Within r²SCAN, a film with its surfaces parallel to the (001) planes of VMo (t_film ≈ 12 Å, surface ∥ parent {100}_cubic, outermost Mo → Cr) (remark: doubtful) is found to have a magnetic moment per atom of 0.51 μ_B/atom. Within r²SCAN+rVV10, the (110) surface of CaV3O8 (space group C2/m) (9.3 Å film) is found to have a magnetic moment per atom of 0.08 μ_B/atom.